First-principles data

triclinic TiZrHf2S4Se4 (P1)
functional: r²SCAN+D3(BJ)
remark: doubtful: the cell and its end members may not have kept one structure
ΔH_mix relative to HfZrS2Se2 (Cm) and HfTiS2Se2 (Cm): 5.008 meV/atom